DFT results

rhombohedral Bi<sub>2</sub>Se<sub>3</sub>, sheet, 3L; PBE+D3(BJ); conduction band minimum below the vacuum level 5.10 eV
O1 Sn1 [Pmn2<sub>1</sub>], sheet, 2L; r2SCAN+rVV10; conduction band minimum below the vacuum level 3.10 eV [experimental value: O1 Sn1 (P4/nmm): electron affinity 3.8 eV (printed film about 4 nm thick, UPS)]
Ga1 Sb3 Se2 Te4 [Cm], sheet, 2L; PBEsol (remark: doubtful); conduction band minimum below the vacuum level 4.52 eV
Sc3AlN4 [C2/m], (010) surface, 4.6 Å film; HSE03; conduction band minimum below the vacuum level 2.78 eV
Al1 Ga1 P2 [Pmn2<sub>1</sub>], (1 0 0) facet, 3.8 Å slab; rSCAN; conduction band minimum below the vacuum level 3.81 eV
Al1 As3 Ga3 Sb1 [Cm], (0 1 0) facet, 4.1 Å slab; rSCAN; conduction band minimum below the vacuum level 3.71 eV
In1 Rb1 S2 [I-42d], (1 1 0) facet, 10.4 Å slab; PBEsol; conduction band minimum below the vacuum level 3.08 eV
Ge1 Mg6 Si1 Sn1 [Imm2], (1 0 0) facet, 4.6 Å slab; PBE; conduction band minimum below the vacuum level 3.32 eV
B2 N1 P1 [P3m1], (11-20) facet, 5.8 Å slab; HSE06; conduction band minimum below the vacuum level 4.05 eV
Ge1 O4 Sn1 [P-42<sub>1</sub>m], (1 0 0) facet, 9.2 Å slab; PBE0@PBE; conduction band minimum below the vacuum level 5.72 eV
Pt1 S3 Se3 Sn2 [Cm], sheet, 2L; HSE06@PBE (remark: doubtful); conduction band minimum below the vacuum level 4.45 eV
wurtzite GaAs [P6<sub>3</sub>mc], (11-20) facet, 10.2 Å slab; r2SCAN+D4; conduction band minimum below the vacuum level 3.79 eV [experimental value: GaAs (cubic, F-43m): electron affinity 4.07 eV]
S2 Ti1 [I-42d], (1 1 0) facet, 5.7 Å slab; PBEsol; conduction band minimum below the vacuum level 5.43 eV
GaAlN2 [Cm], (010) surface, 4.8 Å film; r2SCAN; conduction band minimum below the vacuum level 3.73 eV
Al1 As5 Ga4 [Cm], (0 1 0) facet, 8.2 Å slab; HSE06@PBE; conduction band minimum below the vacuum level 3.73 eV
Bi2 Sb4 Se2 Te7 [Cm], sheet, 1 monolayer; PBE+D3(BJ) (remark: doubtful); conduction band minimum below the vacuum level 4.45 eV
wurtzite AlP [P6<sub>3</sub>mc], (10-10) facet, 10.0 Å slab; PBE+D3; conduction band minimum below the vacuum level 3.84 eV
InAl2As3 [P3m1], (11-20) surface, 8.2 Å film; WC; conduction band minimum below the vacuum level 3.94 eV
ScZnAlO4 [R3m], (11-20) surface, 4.8 Å film; PBE; conduction band minimum below the vacuum level 2.39 eV
r-BN [R3m], sheet, 4 layers; LDA (remark: doubtful); conduction band minimum below the vacuum level 2.59 eV [experimental value: BN (cubic, F-43m): electron affinity -0.3 eV]
N4 Si3, (0001) film, roughly 7 Å in thickness, outermost N sites occupied by P; HSE06@PBE; conduction band minimum below the vacuum level 3.91 eV
In1 N2 Sc1 [Cm], (0 1 0) facet, 8.9 Å slab; PBE0; conduction band minimum below the vacuum level 2.44 eV
Bi1 Na1 S2 [R-3m], (11-20) facet, 8.0 Å slab; PBE+D3(BJ); conduction band minimum below the vacuum level 2.92 eV
InGaAlSb3 [Imm2], (010) surface, 8.9 Å film; PBEsol; conduction band minimum below the vacuum level 4.07 eV
As2 In3 N1 [Imm2], (1 0 0) facet, 8.0 Å slab; HSE03; conduction band minimum below the vacuum level 4.14 eV
C2 Hf1 Si1, (11-20) film, ≈10-Å-thick layer with the outermost Hf substituted by Ti, indices in the ordered crystal's lattice basis; r2SCAN; conduction band minimum below the vacuum level 3.41 eV
rutile GeO<sub>2</sub>, (0 0 1) facet, 4.4 Å slab; PBEsol; conduction band minimum below the vacuum level 6.35 eV
Ag3In2BiO6 [C2/m], (010) surface, 5.1 Å film; r2SCAN; conduction band minimum below the vacuum level 3.51 eV
Al1 Li4 O6 Ta1 [Amm2], (0 1 0) facet, 10.3 Å slab; LDA; conduction band minimum below the vacuum level 2.31 eV
Br3 Cl3 Cs1 K1 Pt1 [R3m], (11-20) facet, 11.2 Å slab; PBE; conduction band minimum below the vacuum level 4.94 eV
Ge1 Se2, sheet; PBE; conduction band minimum below the vacuum level 5.61 eV
Al1 N1, (11-20) film, slab thickness of about 11 Å; HSE06@PBE; conduction band minimum below the vacuum level 2.49 eV